Calculations on IrTe6Br3 (R-3c) (+0.75% uniaxial strain along [0001]) with r²SCAN+rVV10 yield an average strain perpendicular to the loading direction of -0.192 %.

With optB88-vdW, we obtain for Cs2CdZnF6 (Fm-3m) (remark: doubtful: the differences between the cells may be largely numerical noise or rounding) a Voigt–Reuss–Hill shear modulus of 32.53 GPa, a polycrystalline Young's modulus (Hill) of 83.87 GPa, an elastic constant C11 of 108.5 GPa, an elastic constant C12 of 45.26 GPa and an elastic constant C44 of 33.14 GPa.

Calculations on Mo2Co3Si4 (Imm2) (+3.6% biaxial strain in the (001) plane) with DFT-r2SCAN yield a cell parameter a of 3.985 Å, a lattice parameter b of 12.01 Å, a c lattice constant of 5.314 Å, a D_calc of 6.282 g/cc, an average nearest-neighbor distance of 2.384 Å and a distance from molybdenum to the closest atom in its first coordination shell of 2.388 Å.

Calculations on PuRu2 (P63/mmc) with MACE-MPA-0 (machine-learned potential) yield an incompressibility of 164 GPa.

Calculations on IrBiSe (P213) (+1.6% uniaxial strain along [111]) with GLLB-SC yield an average electron effective mass of 0.35 m0.

Calculations on Ag2CuInS4 (I-42m) with r²SCAN-L (remark: doubtful: it includes the strain energy of another functional's geometry) yield a formation energy per atom of -0.3 eV/atom.

With DFT-r2SCAN, we obtain for UAuSb2 (P4/nmm) (remark: not the ground state) a density of states within about 0.2 eV of the Fermi energy of 0.891 states/eV per atom, a spin polarization ratio near the Fermi energy of 81.14 % and a maximum local spin moment of 2.433 Bohr magnetons.

Calculations on Ga5AlP4Sb2 (P3m1) with PET-OMAD-S (machine-learned potential) yield an elastic constant C44 of 27.40 GPa, a νH of 0.291, a HV (empirical estimate) of 4.786 GPa, a vL (polycrystal) of 4.876 km s⁻¹, a polycrystalline transverse sound velocity of 2.646 km s⁻¹ and a ΘD (elastic) of 310.4 K.

With DFT-PBEsol, we obtain for FeNi2Au (R-3m) (+1.5% biaxial strain in the (0001) plane) a V/N of 13 A^3/atom.

With DFT-r2SCAN, we obtain for ZrCuGe (P4/nmm) a V/N of 16 A^3/atom.

With EV93, we obtain for MgBe4SSe4 (R3m) (+3% biaxial strain in the (10-10) plane, other dimensions held) a directional harmonic mean hole mass ⟨1/mh*⟩⁻¹ of 0.670 m0.

Calculations on Cs3Rb2CuBiSb (R3m) (at 6 GPa) with DFT-PBEsol yield a directional harmonic mean hole mass ⟨1/mh*⟩⁻¹ of 0.775 m0.